Cs2NaInCl6 (Fm-3m), +0.8% biaxial strain in the (001) plane / optB88-vdW / conduction-band effective mass 0.44 m_e
ordered Ge2Sn0.5Si0.5N4 (R3m) / revPBE / conduction-band effective mass 0.20 m_e
intermetallic Ca3In2 (P4/mbm), on the lattice of Ca3Hg2 / SevenNet-l3i5 (machine-learned potential) (remark: without LO-TO splitting) / top zone-centre optical mode 157 cm^-1
bismuth antimonide (Bi5Sb3) (R3m) / MACE-MPA-0 (machine-learned potential) / shear modulus (VRH average) 10.78 GPa / polycrystalline Young's modulus (Hill) 29.09 GPa / elastic tensor component C11 58.62 GPa / elastic tensor component C12 23.17 GPa / elastic tensor component C13 26.56 GPa / elastic tensor component C33 32.46 GPa
orthorhombic tridymite (silicon dioxide) (C222_1), +2% uniaxial strain along [010] / r2SCAN (remark: doubtful) / harmonic mean of the directional hole effective masses 2.708 m_e
cubic gadolinia / r2SCAN / harmonic mean of the directional hole effective masses 1.692 m_e / maximum local spin moment 6.862 Bohr magnetons
cobalt copper gallium antimonide (CoCuGaSb) (Pmc2_1), -2% biaxial strain in the (001) plane / PBEsol / longest Ga bond length in the first coordination shell 2.612 angstrom / strain perpendicular to the (001) plane 2.821 %
Cr2PtSe2Te4 (P3m1), -1.5% biaxial strain in the (0001) plane / rev-vdW-DF2 / a-axis lattice constant 3.790 angstrom / c 16.98 angstrom / crystallographic density D_x 7.607 g/cm³ / nearest-neighbor distance averaged over all atoms 2.610 angstrom / shortest center-to-vertex distance in the Te coordination polyhedron 2.665 angstrom / longest Te bond length in the first coordination shell 2.714 angstrom
GeWSe4 (P2/m) / LDA / mean density of states in a window of roughly ±0.2 eV centred on E_F 0.372 states/eV per atom
tantalum titanium carbide (Ta4Ti3C7) (Cm) / PBEsol / mean density of states in a window of roughly ±0.4 eV centred on E_F 0.297 states/eV per atom
palladium nickel silicide (PdNiSi2) (Pmn2_1), +1% biaxial strain in the (010) plane / PBE / calculated VBM–CBM gap 0.00 eV
zinc-blende gallium(III) arsenide (F-43m) / GW (G₀W₀@PBE) / calculated smallest direct gap 0.589 eV; vs experiment: band gap = 1.42 eV (298 K, direct)
rock-salt hafnium mononitride / PBE (remark: without LO-TO splitting) / top zone-centre optical mode 469 cm^-1
cubic calcium hafnate / revTPSS / cell volume per atom 13.6 Å^3/atom
intermetallic Fe8Co7Ni (P4/mmm), -2% biaxial strain in the (001) plane / PBE / a-axis lattice constant 2.791 angstrom / c 23.41 angstrom / crystallographic density D_x 8.363 g/cm³ / nearest-neighbor distance averaged over all atoms 2.453 angstrom / shortest center-to-vertex distance in the Ni coordination polyhedron 2.489 angstrom / longest Ni bond length in the first coordination shell 2.489 angstrom
C11b Cr2Al (I4/mmm), +2% uniaxial strain along [110] / PBE / cell volume per atom 12.7 Å^3/atom
ordered Sc0.8In0.2N (R-3m), +3% biaxial strain in the (0001) plane / PBEsol / harmonic mean of the directional hole effective masses 0.610 m_e / average in-plane stress (tensile positive) 12.69 GPa
Ge2BiSb3Te8, sheet / PBE / calculated smallest direct gap 0.522 eV
NaTiNBr (R3m), +3% biaxial strain in the (0001) plane / AM05 / total magnetic moment per atom 0.25 μB per atom
Pr2MnN2Cl2 (I4/mmm) / MACE-MPA-0 (machine-learned potential) / elastic tensor component C44 20.45 GPa / Hill-averaged Poisson ratio 0.251 / polycrystalline P-wave velocity 4.320 km s⁻¹ / S-wave velocity of the polycrystalline material 2.491 km s⁻¹ / elastic Debye temperature θ_D 313.6 K
In2Al3P2As3 (R3m), -1% biaxial strain in the (11-20) plane / MACE-MPA-0 (machine-learned potential) / total energy per atom referenced to zero strain 2.047 meV per atom / average in-plane stress (tensile positive) -1.349 GPa
RuO4 (C2/c), -0.8% uniaxial strain along [001] / r2SCAN+D3(BJ) / total energy per atom referenced to zero strain 0.166 meV per atom / axial stress under uniaxial loading (tensile positive) -0.214 GPa
Zn3SeTe2 (I-4m2) / PBEsol / cell volume per atom 26.1 Å^3/atom
ordered Mg0.8Cd0.2O (I4/m) / PBE+D3(BJ) / cell volume per atom 10.5 Å^3/atom